DFT results

- monoclinic Ti2Cu2GeO8 (space group C2/m): HSE06, on the structure from r2SCAN+U ε_∞ 4.59
- tetragonal Ge3Si (space group I-42d): r2SCAN volume 22 Å³/atom
- tetragonal HgTl2SiSe4 (space group I-42m): HSE06 calculated bandgap energy 1.3 eV
- cubic GaCoV6 (space group Pm-3): r2SCAN volume 13 Å³/atom
- rhombohedral MnMgO2 (space group R-3m): r2SCAN+U shear modulus of elasticity 94 GPa, modulus of elasticity in tension 236 GPa
- lanthanum stannate pyrochlore: r2SCAN mass density 6.75 g cm⁻³, energy above the lowest-energy combination of other phases -120 meV/atom, E_coh per atom 5.93 eV atom⁻¹
- cubic K2Ge2O3 (space group I2_13): r2SCAN mass density 3.51 g cm⁻³, energy above the lowest-energy combination of other phases 57 meV/atom, E_coh per atom 4.17 eV atom⁻¹
- monoclinic ClO2PF6 (space group C2/c), (1 0 -1) facet: r2SCAN+rVV10 ionisation energy 9.4 eV
- hexagonal Co7Fe (space group P-6m2): r2SCAN magnetization M 1.9 μ_B/atom
- α-zirconium monosilicide, (2 1 1) facet: r2SCAN E_vac − E_F 3.7 eV
- Sc2WB6 (space group P63/mmc), (11-22) surface: r2SCAN E_vac − E_F 4.2 eV
- VTc2Si (space group P4/mmm), spin-orbit: if heavy: r2SCAN ω_log (r2SCAN, with any SOC correction) 22.4 meV, clean-limit λ_L (r2SCAN, SOC-corrected where applicable) 47 nm, ξ_clean (r²SCAN, incl. spin-orbit coupling correction, if any) 301 nm, superconducting gap variation across the Fermi surface (r2SCAN, SOC-corrected where applicable) 45 %, λ⟨ω²⟩ (r2SCAN, with any SOC correction) 300 meV²
- hexagonal Y2PrSr2As4Br (space group P6_3/mmc), temperature: 300: r2SCAN+rVV10 κ_L along c at 300 K (r2SCAN-BTE) 1.76 W/(m K)
- orthorhombic NiLa3 (space group Pnma): linear response in r2SCAN e-ph coupling parameter λ from the r²SCAN meta-GGA 0.94
- tetragonal silver indium telluride (space group I-42d): r2SCAN shear modulus of elasticity 14 GPa, modulus of elasticity in tension 38 GPa
- triclinic NbTi6Gd9O28 (space group P1): HSE06 calculated bandgap energy 4.5 eV
- monoclinic AuCa2O3 (space group C2/m): r2SCAN+rVV10 magnetization M 0.0 μ_B/atom
- orthorhombic Zn2Ge5N8 (space group Pmn2_1): r2SCAN calculated bandgap energy 1.9 eV
- rhombohedral GaBiSe2 (space group R-3m): r2SCAN+rVV10, from the Fermi surface mean plasma frequency 4.51 eV
- orthorhombic Zn2CoMn (space group Immm), (1 1 2) facet: r2SCAN E_surf 1.6 J/m²
- triclinic Al4Cu4Si7P12Se4 (space group P1): HSE06 formation energy per atom -0.5 eV atom⁻¹
- La3Ti2Ge4N11 (space group P42bc), (110) surface: r2SCAN E_surf 1.7 J/m²
- monoclinic Ni2PO4F (space group Cc): r2SCAN formation energy per atom -2.0 eV atom⁻¹
- YTe2 (space group P4/nmm): r2SCAN majority-minus-minority spin polarisation of the current 0.00 %, ω_p,min over all directions 0.26 eV, intraband plasma frequency maximised over crystal directions 6.02 eV, resistivity–MFP product 27.6 10⁻¹⁶ Ω m², ρλ along the best axis 18.4 10⁻¹⁶ Ω m², root-mean-square band velocity at E_F 13.37 10⁵ m/s